Simulation summary

When MgCdPt4Ga2 in Cmmm is calculated with DFT-LDA, the DOS within ~0.4 eV of EF is 0.289 states/eV per atom.